Cu3 Sn1(0001) slab (P63/mmc), slab thickness = 8.6 Å by WC (remark: doubtful: it includes the strain energy of another functional's geometry) -> surface energy 1.38 J/m²